{"compound": "ScZrRuZn", "space_group": "No. 216", "method": "r2SCAN meta-GGA", "N(EF) [per eV per atom]": 0.69}
{"compound": "Mg2Pt2In", "space_group": "No. 15", "method": "r2SCAN meta-GGA", "N(EF) [per eV per atom]": 0.26}
{"compound": "YMn2AlC", "space_group": "No. 63", "method": "r2SCAN meta-GGA", "N(EF) [per eV per atom]": 0.32}
{"compound": "Y2Zr3Zn2", "space_group": "No. 160", "method": "r2SCAN meta-GGA", "N(EF) [per eV per atom]": 0.31}
{"compound": "RuRh9Pt2", "space_group": "No. 123", "method": "r2SCAN meta-GGA", "N(EF) [per eV per atom]": 1.25}
{"compound": "Ag8As", "space_group": "No. 139", "method": "r2SCAN meta-GGA", "N(EF) [per eV per atom]": 0.28}
{"compound": "LaRhCuSn2", "space_group": "P4/nmm", "method": "r2SCAN meta-GGA", "N(EF) [per eV per atom]": 0.47}
{"compound": "Ca2MgSn", "space_group": "Fm-3m", "method": "r2SCAN meta-GGA", "N(EF) [per eV per atom]": 0.36}